DFT (PBEsol) run on GaLiCs₂H₄F₂ in C2/m, uniaxial [001] strain of -2% finished: calculated smallest direct gap = 2.396 eV
DFT (PBE) run on Ti₂La₃N₃O₄ in I4̄m2, -1.5% strain along the [001] axis, no transverse cell relaxation finished: calculated smallest direct gap = 0.918 eV
DFT (PBEsol) run on GeSn₂N₄ in R3m finished: calculated smallest direct gap = 0.293 eV
PBE+D3 run on zinc-blende GaP in F4̄3m finished: calculated smallest direct gap = 1.645 eV [lab value: smallest direct gap = 2.8 eV (zincblende, 0 K)]